HSE06 gives Rb3TaTe4 (space group I-43m) (+3.6% biaxial strain in the (001) plane) an electron effective mass of 0.82 m0.
r2SCAN+D3(BJ) gives C14H14N4O4 (space group P-1) (-1.5% biaxial strain in the (001) plane) (remark: doubtful) an electron effective mass of 4.30 m0.
PBEsol predicts that monoclinic O6 Ta2 Zn1 (space group C2) (biaxially strained by +2.4% in the (001) plane) has an electron effective mass of 1.12 m0.
r2SCAN gives rhombohedral ordered Mg0.4Cd0.6Se0.6Te0.4 (space group R3m) (biaxially strained by -3% in the (10-10) plane) an electron effective mass of 0.13 m0.